First-principles data

We ran transition-state theory on optB88-vdW//r2SCAN+rVV10 on tetrakis(dimethylamido)molybdenum adsorbed on a full inhibitor layer of acetylacetone (enol) (bound by Hacac + OH* → C5H7O2* + H2O; 3.6 per nm²) on amorphous Al2O3 surface bearing 7.2 OH groups per nm² (1.11 nm² surface unit cell, gas-phase pressure of 10 Pa) (remark: not checked against measurements; one patch of a glass that a learned potential made; the slab has a lower form; with estimated vibrations) and found that its log10 of the equilibrium fractional coverage by the intact molecule, ignoring reactions (250 °C) is -7.0.

When H2O adsorbed on a full inhibitor layer of acetylacetone (enol) (bound by Hacac + OH* → C5H7O2* + H2O; 3.1 per nm²) on amorphous Ta2O5 surface bearing 4.7 OH groups per nm² (1.27 nm² surface unit cell, gas-phase pressure of 10 Pa) is calculated with transition-state theory on r2SCAN+rVV10 (remark: this method missed its lab check on layers' densities and losses; one patch of a glass that a learned potential made; the slab has a lower form), the log10 of the equilibrium fractional coverage by the intact molecule, ignoring reactions (250 °C) is -6.3.

When (cyclopentadienyl)tris(dimethylamido)hafnium adsorbed on NH2/OH/NH-terminated amorphous Si2N2O (1.7, 3.4 and 3.4 groups/nm², respectively) (1.18 nm² surface unit cell, gas-phase pressure of 10 Pa) is calculated with transition-state theory on r2SCAN+rVV10 (remark: not checked against measurements; one patch of a glass that a learned potential made; the slab has a lower form), the log10 of the equilibrium fractional coverage by the intact molecule, ignoring reactions (250 °C) is -6.6.

When (cyclopentadienyl)tris(dimethylamido)hafnium adsorbed on a full inhibitor layer of 2,2,6,6-tetramethyl-3,5-heptanedione (enol) (bound by Hthd + OH* → C11H19O2* + H2O; 1.4 per nm²), less one molecule per cell, on amorphous SiO2 surface bearing 4.1 OH groups per nm² (1.45 nm² surface unit cell, gas-phase pressure of 10 Pa) is calculated with transition-state theory on ωB97M-V//r2SCAN+rVV10 (remark: not checked against measurements; one patch of a glass that a learned potential made; the slab has a lower form; with estimated vibrations), the log10 of the equilibrium fractional coverage by the intact molecule, ignoring reactions (250 °C) is -5.2.